Simulation summary

DD-RSH-CAM predicts that Be at the Mg position (Be<sub>Mg</sub>) in ordered Mg<sub>0.5</sub>Zn<sub>0.5</sub>O (Pmc2<sub>1</sub>, No. 26) (ordered alloy) has a zero phonon line (electron capture at charge +1) of 4.02 eV, a relaxation energy (electron capture at charge +1) of 1.62 eV, a mean phonon energy (electron capture at charge +1) of 46 meV, a lower bound on the Huang Rhys factor (electron capture at charge +1) of 34.8, a classical barrier to nonradiative capture (electron capture at charge +1) of 0.90 eV and an emission peak if radiative (electron capture at charge +1) of 2.41 eV. r²SCAN with HSE06 band edges predicts that Ce at the In position (Ce<sub>In</sub>) in ordered In<sub>0.5</sub>Al<sub>0.5</sub>P (P-4m2, No. 115) (remark: not checked against measurements) has a zero phonon line (electron capture at charge +1) of 1.91 eV, a relaxation energy (electron capture at charge +1) of 0.23 eV, a mean phonon energy (electron capture at charge +1) of 28 meV, a classical barrier to nonradiative capture (electron capture at charge +1) of 3.02 eV and an emission width at 300 K (electron capture at charge +1) of 0.27 eV. HSE06 hybrid DFT gives Sn at the Al position (Sn<sub>Al</sub>) in ordered In<sub>0.25</sub>Al<sub>0.75</sub>As (P-43m, No. 215) (ordered alloy) (remark: a lower state may be missing; a charge may not be stable; this method missed its lab check on levels) a zero phonon line (hole capture at charge 0) of 1.94 eV, a relaxation energy (hole capture at charge 0) of 0.23 eV, a mean phonon energy (hole capture at charge 0) of 28 meV, a lower bound on the Huang Rhys factor (hole capture at charge 0) of 8.1, a classical barrier to nonradiative capture (hole capture at charge 0) of 3.20 eV and an emission peak if radiative (hole capture at charge 0) of 1.71 eV. HSE06 hybrid DFT gives Ag at the Al position (Ag<sub>Al</sub>) in ordered AlSb<sub>0.125</sub>As<sub>0.875</sub> (F-43m, No. 216) (ordered alloy, 16e site, CN = 4 (As), mean bond 2.48 Å) (remark: may be too deep) a zero phonon line (electron capture at charge -1) of 0.74 eV, a relaxation energy (electron capture at charge -1) of 0.12 eV, a mean phonon energy (electron capture at charge -1) of 37 meV, a lower bound on the Huang Rhys factor (electron capture at charge -1) of 3.2, a classical barrier to nonradiative capture (electron capture at charge -1) of 0.83 eV and an emission peak if radiative (electron capture at charge -1) of 0.62 eV.